Simulation summary

r2SCAN+rVV10 run on monoclinic Tl2PbZrS4 (C2/c, No. 15) finished: m*_DOS (electrons) = 0.35 m_0, effective density of states for electrons at T = 300 K = 5.2e+18 cm⁻³, E_CB2 − E_CB1 = 0.49 eV, m_h = 0.39 m_0, hole density-of-states effective mass = 0.41 m_0, 300 K effective density of valence-band states N_V = 6.7e+18 cm⁻³